{"compound": "gaseous Co(vtms)(CO)2(NO)⁺", "system": "doublet, cation of: dicarbonyl(nitrosyl)(vinyltrimethylsilane)cobalt", "method": "ωB97X-D3(BJ)", "shortest centre–ligand Co–C bond distance [Å]": 1.949, "maximum centre-to-ligand Co–C distance [Å]": 2.327, "interatomic distance d(Co-N) [Å]": 1.804, "θ_C-Co-C [°]": 98, "smallest angle subtended at cobalt by its carbon and nitrogen neighbours [°]": 99, "largest C–Co–N bond angle [°]": 111}